First-principles data

## clean Ge(111)-2×2 with adatoms, reaction Si3H8(g) → SiH(SiH3)2* + H* (dissociative adsorption; SiH(SiH3)2 goes to the Ge rest atom and H to the Ge adatom) at an adatom and the nearest rest atom (bare Ge and bare Ge), 1.66 nm² cell
transition-state theory on r²SCAN+rVV10 results
remark: this method missed its lab check on barriers
log10 of the rate constant in s⁻¹ from the adsorbed state at 300 °C: 6.2
log10 of the rate constant in s⁻¹ from the adsorbed state at 400 °C: 7.1
log10 of the rate constant in s⁻¹ from the adsorbed state at 500 °C: 7.7

## SiO2 on Si0.5Ge0.5(001) with the in-plane lattice parameter of the Si0.5Ge0.5 fixed to that of Si, Si dangling bond (backed by two Si and one Ge, a centre of the Pb family) near the interface, 0.9 Å into the Si0.5Ge0.5 from interface 1, total charge -1, reaction: Si-H + H in a bond of the channel → bare Si + H2
r²SCAN + transition-state theory with a kT/h prefactor results
remark: one path at one site in one model; the bonds that change differ from those named; the products have a lower arrangement; the same calculation in HSE06 missed its lab check
decadic logarithm of the ZPVE-corrected rate constant of the reverse reaction in s⁻¹ at 125 °C: 4.8
decadic logarithm of the ZPVE-corrected rate constant of the reverse reaction in s⁻¹ at 400 °C: 8.3

## reaction AlH3(N(CH3)3)* → AlH3* + N(CH3)3* on Al-terminated RuAl(100) precovered with 22.3 Ru per nm², 1.07 nm² surface supercell
r²SCAN+rVV10//rev-vdW-DF2 results
remark: the same calculation in rev-vdW-DF2 missed its lab check on clean surfaces' barriers; the layer has a lower arrangement that the search missed; the program warned about an electronic state; the layer is metastable
energy of the activated complex relative to the reactant in the gas phase: -4.30 eV
coverage-induced shift of the transition-state energy from its clean-surface value, both relative to the gas phase: -2.85 eV

## amorphous Ga2O3, Ga atom (bonded to 5 O at 1.89 to 2.02 Å), pristine, quenched model 6
HSE06 on r²SCAN geometries results
remark: such values missed their lab check; a learned potential made the glass
NQCC C_Q for Ga-71: -17.8 MHz

## α-cristobalite SiO2(101) with 4.9 single silanols per nm², reaction O-AlEt2* + H2 → O-AlHEt* + C2H6 (co-reactant's ligand exchange; following O-H* + AlEt3 → O-AlEt2* + C2H6; the grafted Al is bonded to one O and one OH of the surface), 1.63 nm² cell
r²SCAN+rVV10 results
slab HOMO energy vs. vacuum before reaction: -5.91 eV
vacuum-aligned lowest empty level of the slab before the surface reaction: -1.64 eV
Δμ_⊥ per cell (TS minus unreacted surface, positive toward vacuum): 0.29 e Å

## reaction Al(CH3CH(CH2)CH3)(MeCp)* → Al(CH3CH(CH2)CH3)* + (MeCp)* on Al/Sc-terminated Al3Sc(111)
rev-vdW-DF2 results
remark: this method missed its lab check; no saddle, as the path falls straight to the products
maximum energy along the proposed reaction path, relative to the adsorbed reactant: 0.11 eV

## bare Ru(0001) surface, band of the bend of CH bonded to two C, Pt and Ru (mixed with the C-C stretch of CH bonded to two C, Pt and Ru; C-C stretch of CH2 bonded to C and Ru; the 4th highest in wavenumber of 8 such; one mode per cell) at the reacting site after the step Pt(MeCp)Me3 → C9H15Pt* + H* (Pt(MeCp)Me3 dissociates at a C-H bond of the ring's methyl), 1.0 nm² supercell
rev-vdW-DF2 results
remark: such values missed their lab check in r2SCAN+rVV10; the product may have lower forms
ω_harm: 1147 cm-1

## a-HfAl2O5, reaction Al-O + H2 → Al-H + H-O of one molecule with one Al-O bond, single 1.8 Å bond picked for low TS energy, attacked Al 4-fold coordinated by O, leaving O 3-fold coordinated by Al with its other bonds at 120° and 131° to this one
r²SCAN+rVV10 results
remark: a learned potential made the glass; other bonds change too; includes a lasting rearrangement of the glass
ΔZPE of the pre-reaction complex (vs. free molecule + bare glass): 0.14 eV
zero-point energy correction to the reaction energy (relative to the free gas and the empty glass): 0.20 eV